- monoclinic Bi<sub>4</sub>Te (Cm, monoclinic): r2SCAN, intrinsic part, bands filled at 300 K spin-Hall conductivity (SHC) at the r²SCAN level 619 ħ/e S/cm, r2SCAN spin Hall conductivity with spin polarization parallel to the spin current 293 ħ/e S/cm
- LiPa2Os4Sn (P4/mmm): r2SCAN, intrinsic part, bands filled at 300 K spin-Hall conductivity (SHC) at the r²SCAN level 293 ħ/e S/cm, r2SCAN spin Hall conductivity with spin polarization parallel to the spin current 6 ħ/e S/cm
- hexagonal TaSnTe<sub>2</sub> (P-6m2, hexagonal): r2SCAN, intrinsic part, bands filled at 300 K spin-Hall conductivity (SHC) at the r²SCAN level -79 ħ/e S/cm, r2SCAN spin Hall conductivity with spin polarization parallel to the spin current 87 ħ/e S/cm
- tetragonal Nb<sub>2</sub>TaHO<sub>3</sub> (P4/mmm, tetragonal): r2SCAN, intrinsic part, bands filled at 300 K spin-Hall conductivity (SHC) at the r²SCAN level -134 ħ/e S/cm, r2SCAN spin Hall conductivity with spin polarization parallel to the spin current 57 ħ/e S/cm
- W2IrB2 (Immm): r2SCAN, intrinsic part, bands filled at 300 K spin-Hall conductivity (SHC) at the r²SCAN level -32 ħ/e S/cm, r2SCAN spin Hall conductivity with spin polarization parallel to the spin current 134 ħ/e S/cm
- HfTa9Nb2C6 (P31m): r2SCAN, intrinsic part, bands filled at 300 K spin-Hall conductivity (SHC) at the r²SCAN level -1200 ħ/e S/cm
- LiPtSe (F-43m): r2SCAN, intrinsic part, bands filled at 300 K spin-Hall conductivity (SHC) at the r²SCAN level 85 ħ/e S/cm, r2SCAN spin Hall conductivity with spin polarization parallel to the spin current 0 ħ/e S/cm
- hexagonal BiBaSb (P-6m2, hexagonal): r2SCAN, intrinsic part, bands filled at 300 K spin-Hall conductivity (SHC) at the r²SCAN level 137 ħ/e S/cm, r2SCAN spin Hall conductivity with spin polarization parallel to the spin current 348 ħ/e S/cm
- tetragonal BiPt<sub>2</sub>S (P4/nmm, tetragonal): r2SCAN, intrinsic part, bands filled at 300 K spin-Hall conductivity (SHC) at the r²SCAN level 357 ħ/e S/cm, r2SCAN spin Hall conductivity with spin polarization parallel to the spin current 94 ħ/e S/cm
- monoclinic Ta<sub>8</sub>Hf<sub>4</sub>Sb<sub>3</sub>As (Cm, monoclinic): r2SCAN, intrinsic part, bands filled at 300 K spin-Hall conductivity (SHC) at the r²SCAN level -842 ħ/e S/cm, r2SCAN spin Hall conductivity with spin polarization parallel to the spin current 429 ħ/e S/cm
- tetragonal BiThSb (I4/mmm, tetragonal): r2SCAN, intrinsic part, bands filled at 300 K spin-Hall conductivity (SHC) at the r²SCAN level 188 ħ/e S/cm, r2SCAN spin Hall conductivity with spin polarization parallel to the spin current 326 ħ/e S/cm
- orthorhombic Sn<sub>2</sub>Ir<sub>3</sub>Sb (Cmcm, orthorhombic): r2SCAN, intrinsic part, bands filled at 300 K spin-Hall conductivity (SHC) at the r²SCAN level 338 ħ/e S/cm, r2SCAN spin Hall conductivity with spin polarization parallel to the spin current 340 ħ/e S/cm
- cubic PtAsSe (P2<sub>1</sub>3, cubic): r2SCAN, intrinsic part, bands filled at 300 K spin-Hall conductivity (SHC) at the r²SCAN level -201 ħ/e S/cm, r2SCAN spin Hall conductivity with spin polarization parallel to the spin current 219 ħ/e S/cm
- rhombohedral NbTaO<sub>2</sub> (R-3m, rhombohedral): r2SCAN, intrinsic part, bands filled at 300 K spin-Hall conductivity (SHC) at the r²SCAN level -97 ħ/e S/cm, r2SCAN spin Hall conductivity with spin polarization parallel to the spin current 47 ħ/e S/cm
- orthorhombic Bi<sub>3</sub>Ni<sub>4</sub> (Cmcm, orthorhombic): r2SCAN, intrinsic part, bands filled at 300 K spin-Hall conductivity (SHC) at the r²SCAN level 208 ħ/e S/cm, r2SCAN spin Hall conductivity with spin polarization parallel to the spin current 117 ħ/e S/cm
- trigonal AlPt<sub>2</sub>Ta<sub>18</sub>Sb<sub>3</sub> (P-3, trigonal): r2SCAN, intrinsic part, bands filled at 300 K spin-Hall conductivity (SHC) at the r²SCAN level -1168 ħ/e S/cm, r2SCAN spin Hall conductivity with spin polarization parallel to the spin current 86 ħ/e S/cm